{"compound": "C₁₀H₅Cl₂NO₂", "space_group": "P-1", "method": "r2SCAN+rVV10 shifted to the HSE06 gap", "refractive index at long wavelengths": 1.91, "electronic permittivity": 3.66, "refractive index at 589 nm": 1.99, "birefringence at long wavelengths": 0.601, "birefringence at 589 nm": 0.712, "Abbe number": 14}
{"compound": "La₂IrO₆", "space_group": "P2₁/c", "method": "r2SCAN shifted to the HSE06 gap", "refractive index at long wavelengths": 2.39, "electronic permittivity": 5.70, "refractive index at 589 nm": 2.87, "birefringence at long wavelengths": 0.093, "birefringence at 589 nm": 0.284, "onset of direct absorption at 1 per μm [eV]": 2.16}
{"compound": "calcium titanium oxide (CaTiO₃)", "space_group": "Cmcm", "method": "r2SCAN shifted to the HSE06 gap", "refractive index at long wavelengths": 2.23, "electronic permittivity": 4.97, "refractive index at 589 nm": 2.32, "birefringence at long wavelengths": 0.009, "birefringence at 589 nm": 0.011, "Abbe number": 19, "measured": "CaTiO3 (Pnma): electronic permittivity 6 (300 K); CaTiO3 (perovskite, Pnma): size of the birefringence 0.017 (at 589 nm); CaTiO3 (perovskite, orthorhombic, Pnma): refractive index 2.38 (at 589 nm)"}
{"compound": "FeCr2O4", "space_group": "Cmcm", "method": "r2SCAN+U shifted to the HSE06 gap", "refractive index at long wavelengths": 2.30, "electronic permittivity": 5.27, "refractive index at 589 nm": 2.39, "birefringence at long wavelengths": 0.062, "birefringence at 589 nm": 0.077, "onset of direct absorption at 1 per μm [eV]": 3.04, "measured": "FeCr2O4 (chromite, Fd-3m): refractive index 2.1 (at 589 nm)"}
{"compound": "Ag2CdSiS4", "space_group": "I-42m", "method": "r2SCAN shifted to the HSE06 gap", "refractive index at long wavelengths": 2.37, "electronic permittivity": 5.61, "refractive index at 589 nm": 2.52, "birefringence at long wavelengths": 0.041, "birefringence at 589 nm": 0.021, "onset of direct absorption at 1 per μm [eV]": 2.31}
{"compound": "Gd₆IrCl₁₀", "space_group": "P-1", "method": "r2SCAN+rVV10 shifted to the HSE06 gap", "refractive index at long wavelengths": 2.59, "electronic permittivity": 6.72, "refractive index at 589 nm": 2.29, "birefringence at long wavelengths": 0.365, "birefringence at 589 nm": 0.313, "onset of direct absorption at 1 per μm [eV]": 0.68}
{"compound": "Ba5Ru2O9Cl2", "space_group": "P63/mmc", "method": "r2SCAN shifted to the HSE06 gap", "refractive index at long wavelengths": 1.98, "electronic permittivity": 3.91, "refractive index at 589 nm": 2.06, "birefringence at long wavelengths": 0.014, "birefringence at 589 nm": 0.020, "Abbe number": 11}
{"compound": "Cs₂K₃NpO₆", "space_group": "C2/m", "method": "r2SCAN shifted to the HSE06 gap+SOC", "refractive index at long wavelengths": 1.79, "electronic permittivity": 3.20, "refractive index at 589 nm": 1.83, "birefringence at long wavelengths": 0.010, "birefringence at 589 nm": 0.013, "Abbe number": 23}
{"compound": "TlSbF₄", "space_group": "P2₁/c", "method": "r2SCAN shifted to the HSE06 gap", "refractive index at long wavelengths": 1.77, "electronic permittivity": 3.14, "refractive index at 589 nm": 1.81, "birefringence at long wavelengths": 0.057, "birefringence at 589 nm": 0.063, "Abbe number": 32}
{"compound": "Mg₃Si₆P₈", "space_group": "P4₃32", "method": "r2SCAN shifted to the HSE06 gap", "refractive index at long wavelengths": 2.86, "electronic permittivity": 8.18, "refractive index at 589 nm": 3.15, "onset of direct absorption at 1 per μm [eV]": 2.73, "theoretical onset above band gap [eV]": 0.04, "onset of direct absorption at 10 per μm [eV]": 2.93}
{"compound": "Pb₂WO₅", "space_group": "C2/m", "method": "r2SCAN shifted to the HSE06 gap", "refractive index at long wavelengths": 2.09, "electronic permittivity": 4.35, "refractive index at 589 nm": 2.15, "birefringence at long wavelengths": 0.081, "birefringence at 589 nm": 0.091, "Abbe number": 26}
{"compound": "BaMg₂Bi₂", "space_group": "P-3m1", "method": "r2SCAN+rVV10 shifted to the HSE06 gap", "refractive index at long wavelengths": 3.30, "electronic permittivity": 10.9, "refractive index at 589 nm": 4.37, "birefringence at long wavelengths": 0.037, "birefringence at 589 nm": 0.429, "onset of direct absorption at 1 per μm [eV]": 1.25}
{"compound": "C₄H₁₂O₃Si", "space_group": "P2₁/c", "method": "r2SCAN+rVV10 shifted to the HSE06 gap", "refractive index at long wavelengths": 1.56, "electronic permittivity": 2.44, "refractive index at 589 nm": 1.57, "birefringence at long wavelengths": 0.024, "birefringence at 589 nm": 0.025, "Abbe number": 63}
{"compound": "caesium sulfamate (CsNH₂SO₃)", "space_group": "P2₁/c", "method": "r2SCAN shifted to the HSE06 gap", "refractive index at long wavelengths": 1.57, "electronic permittivity": 2.46, "refractive index at 589 nm": 1.58, "birefringence at long wavelengths": 0.021, "birefringence at 589 nm": 0.021, "Abbe number": 75}
{"compound": "lithium tetrachloroiodate (LiICl₄)", "space_group": "P2₁/c", "method": "r2SCAN+rVV10 shifted to the HSE06 gap", "refractive index at long wavelengths": 2.17, "electronic permittivity": 4.70, "refractive index at 589 nm": 2.30, "birefringence at long wavelengths": 0.531, "birefringence at 589 nm": 0.643, "Abbe number": 11}
{"compound": "Ba₂Mn₂OSe₂F₂", "space_group": "I4/mmm", "method": "r2SCAN shifted to the HSE06 gap", "refractive index at long wavelengths": 2.13, "electronic permittivity": 4.54, "refractive index at 589 nm": 2.21, "birefringence at long wavelengths": 0.079, "birefringence at 589 nm": 0.103, "Abbe number": 18}
{"compound": "Cs₃AcSb₂O₆", "space_group": "P-3m1", "method": "r2SCAN+rVV10 shifted to the HSE06 gap", "refractive index at long wavelengths": 1.88, "electronic permittivity": 3.53, "refractive index at 589 nm": 1.93, "birefringence at long wavelengths": 0.060, "birefringence at 589 nm": 0.075, "Abbe number": 22}
{"compound": "ordered Mg₀.₂₅Cd₀.₇₅Te", "space_group": "P-43m", "method": "r2SCAN+rVV10 shifted to the HSE06 gap", "refractive index at long wavelengths": 2.56, "electronic permittivity": 6.56, "refractive index at 589 nm": 2.92, "onset of direct absorption at 1 per μm [eV]": 2.02, "theoretical onset above band gap [eV]": 0.03, "onset of direct absorption at 10 per μm [eV]": 3.14}
{"compound": "Sr₂Bi₂O₅", "space_group": "Ima2", "method": "r2SCAN shifted to the HSE06 gap", "refractive index at long wavelengths": 2.20, "electronic permittivity": 4.82, "refractive index at 589 nm": 2.31, "birefringence at long wavelengths": 0.043, "birefringence at 589 nm": 0.059, "Abbe number": 12}
{"compound": "Rb₂PbUTe₄", "space_group": "P2/m", "method": "r2SCAN+rVV10 shifted to the HSE06 gap", "refractive index at long wavelengths": 2.61, "electronic permittivity": 6.84, "refractive index at 589 nm": 3.12, "birefringence at long wavelengths": 0.298, "birefringence at 589 nm": 0.766, "onset of direct absorption at 1 per μm [eV]": 1.94}
{"compound": "Sr2SiO4", "space_group": "P21/m", "method": "r2SCAN shifted to the HSE06 gap", "refractive index at long wavelengths": 1.70, "electronic permittivity": 2.88, "refractive index at 589 nm": 1.71, "birefringence at long wavelengths": 0.030, "birefringence at 589 nm": 0.030, "Abbe number": 60, "measured": "Sr2SiO4 (phase not stated): refractive index 1.758 (at 589 nm, greatest principal value)"}
{"compound": "GaP₂O₆F", "space_group": "C2/c", "method": "r2SCAN shifted to the HSE06 gap", "refractive index at long wavelengths": 1.55, "electronic permittivity": 2.41, "refractive index at 589 nm": 1.56, "birefringence at long wavelengths": 0.035, "birefringence at 589 nm": 0.036, "Abbe number": 82}
{"compound": "uklonskovite (NaMg(SO₄)F·2H₂O)", "method": "r2SCAN shifted to the HSE06 gap", "refractive index at long wavelengths": 1.50, "electronic permittivity": 2.26, "refractive index at 589 nm": 1.51, "birefringence at long wavelengths": 0.008, "birefringence at 589 nm": 0.008, "Abbe number": 91, "measured": "refractive index 1.476 (uklonskovite, at 589 nm, least principal value)"}
{"compound": "ordered Cs₁.₅K₀.₅MnCl₄", "space_group": "P-3m1", "method": "r2SCAN+U+rVV10 shifted to the HSE06 gap", "refractive index at long wavelengths": 1.62, "electronic permittivity": 2.61, "refractive index at 589 nm": 1.64, "birefringence at long wavelengths": 0.035, "birefringence at 589 nm": 0.038, "Abbe number": 45}